Computed values

Interstitial Ta in alpha-Al2O3 [R-3c] (charge +1, spin 1, about S6 symmetry, nucleus: Al with 6 O at 1.85 to 1.98 Å, 5.15 Å from the atom with the most spin, mean of 6 alike) was studied in DD-PBE0 on HSE06 geometries, where its quadrupole coupling constant C<sub>Q</sub>(²⁷Al) equals 2.42 MHz and its Voronoi spin population of the atom equals 0.000 electrons. Within PBEsol on HSE06 geometries, a defect pair of a Li-on-Al substitution and a Hf-on-Al substitution in AlN (charge 0, spin 1/2, about C1 symmetry, nucleus: Al with 4 N at 1.87 to 1.89 Å, 1.89 Å from the atom with the most spin, the higher in isotropic coupling's size of 2 such) is found to have a quadrupole coupling constant C<sub>Q</sub>(²⁷Al) of 3.36 MHz and a Voronoi spin population of the atom of 0.000 electrons. Within PBEsol on HSE06 geometries, a defect pair of a Sc-on-Hf substitution and an Al-on-Hf substitution in o-HfO<sub>2</sub> [Pca2<sub>1</sub>, orthorhombic] (charge -1, spin 1/2, about C1 symmetry, nucleus: Al with 6 O at 1.91 to 2.03 Å, part of the defect, 1.91 Å from the atom with the most spin) (remark: this charge is never the stable one; the electron may be partly the host's own) is found to have a quadrupole coupling constant C<sub>Q</sub>(²⁷Al) of -4.58 MHz and a Voronoi spin population of the atom of -0.007 electrons. A defect pair of a Sc-on-Hf substitution and an Al-on-Zr substitution in ordered Hf<sub>0.5</sub>Zr<sub>0.5</sub>O<sub>2</sub> [Pc, monoclinic] (polar orthorhombic phase, Hf and Zr in alternate (001) planes, charge -1, spin 1/2, about C1 symmetry, nucleus: Al with 6 O at 1.92 to 2.00 Å, part of the defect, 1.94 Å from the atom with the most spin) was studied in DD-PBE0 on HSE06 geometries (remark: this charge is never the stable one), where its quadrupole coupling constant C<sub>Q</sub>(²⁷Al) equals 2.99 MHz and its Voronoi spin population of the atom equals -0.008 electrons. Within DFT-HSE06, a defect pair of a P-on-Si substitution and an Al-on-Si substitution in zircon (ZrSiO<sub>4</sub>) (charge +1, spin 1/2, about Cs symmetry, nucleus: Al with 4 O at 1.71 to 1.81 Å, part of the defect, 1.81 Å from the atom with the most spin) (remark: the sign means little, as η is near 1) is found to have a quadrupole coupling constant C<sub>Q</sub>(²⁷Al) of -12.9 MHz and a nuclear quadrupole coupling asymmetry η of 1. Al on Sn's site next to Sb on Sn's site in rutile SnO2 [P42/mnm] (charge +1, spin 1/2, about C1 symmetry, nucleus: Al with 6 O at 1.85 to 2.12 Å, part of the defect, 2.12 Å from the atom with the most spin) was studied in DD-PBE0 on HSE06 geometries, where its quadrupole coupling constant C<sub>Q</sub>(²⁷Al) equals -3.68 MHz and its Voronoi spin population of the atom equals -0.007 electrons. Al on Si's site next to F on O's site in HfSiO4 [I41/amd] (charge -1, spin 1/2, about Cs symmetry, nucleus: Al with 3 O at 1.70 Å and 1 F at 1.74 Å, part of the defect, 3.84 Å from the atom with the most spin) was studied in DD-PBE0 on HSE06 geometries (remark: this charge is never the stable one), where its quadrupole coupling constant C<sub>Q</sub>(²⁷Al) equals 15.2 MHz and its Voronoi spin population of the atom equals 0.001 electrons.